DFT results

[r2SCAN+rVV10] CdSnAs2 (Pbam): formation energy = -0.1 eV/atom; vs measured: CdSnAs2 (I-42d): formation enthalpy = -60.7 kJ/mol